Crystal	Symmetry	Case	Functional	Remark	Result	expt.
Ba6PdSb2	P-62m	-	r²SCAN+rVV10	-	ρ 5.45 g/cm³	-
CdCoCe	No. 63	-	r2SCAN meta-GGA	-	calculated band gap E$_{g}$ 0.0 eV	-
Al$_{3}$Co$_{4}$Ti	No. 139	-	r2SCAN meta-GGA	-	Re ε$_{r}$ at 633 nm wavelength 9.8; imaginary part of the relative permittivity at 633 nm 15	-
Bi2CuRuO6	P21/c	-	r²SCAN shifted to the HSE06 gap	-	index of refraction at 589 nm for light polarized perpendicular to the ab-plane 0.36; refractive index along the b axis at 589 nm 3.19; n (E ∥ a, λ = 589 nm) 3.35	-
Ce$_{3}$NaRb$_{4}$O$_{8}$	No. 166	-	r²SCAN+U	-	N_5d(E$_{F}$) of Ce in states/(eV·Ce atom) 0.008; N_4f(E$_{F}$) of Ce in states/(eV·Ce atom) 3.84; N_2p(E$_{F}$) of O in states/(eV·O atom) 0.007	-
USc$_{3}$Rb$_{3}$Se$_{8}$	No. 166	-	r²SCAN+rVV10	-	effective mass of electrons in the (001) plane 1.8 m0	-
RbSrIrH6	F-43m	-	r²SCAN shifted to the HSE06 gap+SOC	-	long-wavelength index of refraction 1.86; optical dielectric constant 3.46; optical constant n at 589 nm 1.90; Abbe no. 31; energy at which direct absorption first reaches 1 per micrometre 4.72 eV; calculated blueshift of the absorption onset from the bandgap 0.63 eV	-
PtRh$_{2}$Ti	No. 123	-	r2SCAN meta-GGA	-	imaginary part of the dielectric constant due to interband transitions at 0.5 eV 14; imaginary part of the dielectric constant due to interband transitions at 0.75 eV 25; imaginary part of the dielectric constant due to interband transitions at 1 eV 37; imaginary part of the dielectric constant due to interband transitions at 1.25 eV 32; imaginary part of the dielectric constant due to interband transitions at 1.5 eV 39; imaginary part of the dielectric constant due to interband transitions at 2 eV 44	-
SnCuSeF	No. 129	-	r2SCAN meta-GGA	-	enthalpy of formation -1.0 eV atom⁻¹	-
SiO2	I-42d	-	r2SCAN meta-GGA	-	effective mass of electrons in the (001) plane 0.56 m0; c-axis electron effective mass 0.55 m0	SiO2 (amorphous): electron mass = 0.5 m_e (film, tunnelling effective mass, thermally grown thin oxide, Fowler-Nordheim tunnelling)
Na$_{5}$H$_{7}$S$_{4}$O$_{18}$	No. 2	-	r²SCAN shifted to the HSE06 gap	-	index of refraction at 32° to the a-axis for a wavelength of 589 nm 1.51; n(589 nm) at 24° from the b axis 1.53; RI at 589 nm (15° from the c axis) 1.54	-
La2CoSb4	P-4m2	121Sb Mössbauer spectrum	r²SCAN+rVV10	-	⟨δ⟩ relative to InSb -0.14 mm/s	-
Cu$_{2}$SF	No. 74	-	r2SCAN meta-GGA	-	nearest-neighbour Cu–F distance 2.06 Å; nearest-neighbour Cu–S distance 2.21 Å	-
Fe2Ni	Cmcm	-	r2SCAN meta-GGA	-	Re ε$_{r}$ at 633 nm wavelength -3.3; imaginary part of the relative permittivity at 633 nm 19	-
In$_{2}$Ni$_{8}$P	No. 123	-	r2SCAN meta-GGA	metallic, and in good metals electrons carry most of the heat	B/G 2.42; longitudinal elastic wave velocity (v$_{l}$) 5.62 km s⁻¹; shear sound velocity 2.90 km s⁻¹; average elastic wave velocity v$_{m}$ 3.25 km s⁻¹; Debye temperature θ$_{D}$ 419 K; minimum lattice contribution to the thermal conductivity 1.2 W/m-K	-
In$_{2}$SrBa	No. 25	-	r2SCAN meta-GGA	-	spectral position of the reflectivity minimum 690 nm; minimum reflectance of the dip 51 %	-
NaBa3PdO6	R-3c	-	r2SCAN meta-GGA	-	average atomic basin volume of sodium from Bader analysis 8.4 Å^3; average atomic basin volume of barium from Bader analysis 23.3 Å^3; average atomic basin volume of palladium from Bader analysis 10.5 Å^3; average atomic basin volume of oxygen from Bader analysis 14.4 Å^3	-
Al$_{2}$InAgSc$_{4}$	No. 166	-	r2SCAN meta-GGA	-	unscreened Drude plasma frequency ħω_p 2.88 eV; first (lowest) plasmon energy 13.04 eV; −ε$_{1}$/ε$_{2}$ at 633 nm 0.04; fraction of incident sunlight absorbed by an opaque specimen 47 %; VLT (10 nm film) 26 %; width of the hyperbolic region 0.00 eV	-
Al$_{8}$Mo$_{2}$Si	No. 12	-	r2SCAN meta-GGA	-	mean Bader effective charge Q$_{B}$ of Mo -2.59 e; mean Bader effective charge Q$_{B}$ of Al 0.72 e; mean Bader effective charge Q$_{B}$ of Si -0.59 e	-
SbSeI	No. 62	-	r²SCAN+rVV10 shifted to the HSE06 gap	-	calculated blueshift of the absorption onset from the bandgap 0.11 eV; energy at which direct absorption first reaches 10 per micrometre 2.37 eV; absorption coefficient at 589 nm from direct transitions 1.1 per μm; limiting efficiency of a 0.5-micrometre-thick solar cell based on the direct absorption spectrum 19.5 %	-
Ti5TaIr2	P-4m2	-	r2SCAN meta-GGA	-	electric field gradient (EFG) V$_{zz}$ at tantalum nuclei 39.0 ×10²¹ V/m²; EFG asymmetry (Ta) 0.00; magnitude of the Ta quadrupole coupling constant 2993 MHz; maximum tantalum nuclear quadrupole resonance (NQR) frequency 641 MHz	-
Hf2CuAu	P4mm	-	r2SCAN meta-GGA	-	Re ε$_{r}$ at 633 nm wavelength 8.7; imaginary part of the relative permittivity at 633 nm 21	-
SnIrTe	P21	-	r2SCAN meta-GGA	-	electron occupation of the 5s subshell per tellurium atom 1.8; centre of gravity of the occupied Te 5s states with respect to the top of the valence band -12.01 eV; electron occupation of the 5p subshell per tellurium atom 4.0; centre of gravity of the occupied Te 5p states with respect to the top of the valence band -3.85 eV	-
Sn$_{3}$Au$_{2}$Ag	No. 62	-	r2SCAN meta-GGA	-	N_4d(E$_{F}$) of Ag in states/(eV·Ag atom) 0.050; N_5d(E$_{F}$) of Au in states/(eV·Au atom) 0.089; N_5s(E$_{F}$) of Sn in states/(eV·Sn atom) 0.075; N_5p(E$_{F}$) of Sn in states/(eV·Sn atom) 0.42	-
IrB$_{3}$	No. 187	-	r2SCAN meta-GGA	-	ratio of absorption cross-section to particle volume for a small sphere suspended in water at wavelengths of 400 to 700 nm 18 μm²/μm³; ratio of absorption cross-section to particle volume for a small sphere suspended in water at wavelengths of 700 to 1350 nm 11 μm²/μm³	-
MgPd7Sb2	I4/mmm	-	r2SCAN meta-GGA	-	elastic tensor component C$_{11}$ 166 GPa; elastic tensor component C$_{12}$ 117 GPa; elastic tensor component C$_{13}$ 121 GPa; elastic tensor component C$_{33}$ 176 GPa; elastic tensor component C$_{44}$ 58.9 GPa; elastic tensor component C$_{66}$ 61.5 GPa	-
CdMgBa$_{4}$	No. 123	-	r2SCAN meta-GGA	-	electron occupation of the 5p subshell per barium atom 6.0; centre of gravity of the occupied Ba 5p states with respect to the Fermi energy -14.50 eV; electron occupation of the 4d subshell per cadmium atom 10; centre of gravity of the occupied Cd 4d states with respect to the Fermi energy -8.88 eV	-
PtTl$_{2}$Br$_{2}$Cl$_{4}$	No. 139	-	r²SCAN+rVV10 shifted to the HSE06 gap	-	calculated blueshift of the absorption onset from the bandgap 0.95 eV; energy at which direct absorption first reaches 10 per micrometre 3.35 eV; absorption coefficient at 589 nm from direct transitions 0.00 per μm; limiting efficiency of a 0.5-micrometre-thick solar cell based on the direct absorption spectrum 6.4 %	-
SnMnF$_{4}$	No. 109	-	r²SCAN+U	-	calculated minimum direct band gap 3.83 eV; calculated SOC-corrected band gap 3.66 eV	-
Ni$_{5}$La$_{2}$Si$_{4}$	No. 69	-	r2SCAN meta-GGA	-	nearest-neighbour Ni–Si distance 2.26 Å; nearest-neighbour La–Ni distance 3.16 Å	-
In$_{5}$AgSr$_{6}$	No. 65	-	r2SCAN meta-GGA	-	atomic volume 33 Å3/atom	-
C9H14N2O2	P21	-	r²SCAN+rVV10	-	electron occupation of the 2p subshell per carbon atom 2.7; centre of gravity of the occupied C 2p states with respect to the top of the valence band -4.94 eV; electron occupation of the 1s subshell per hydrogen atom 0.7; centre of gravity of the occupied H 1s states with respect to the top of the valence band -5.10 eV; electron occupation of the 2p subshell per oxygen atom 4.7; centre of gravity of the occupied O 2p states with respect to the top of the valence band -2.80 eV	-